Calculated properties

The (v_Se + Hᵢ) complex in ZnSe (defect charge +1, point group C2v) was studied in RPBE at r²SCAN's lattice, where its mean distance from H to 2 Zn neighbours (for the defect's H, 64-site cell, one k-point) equals 1.776 Å.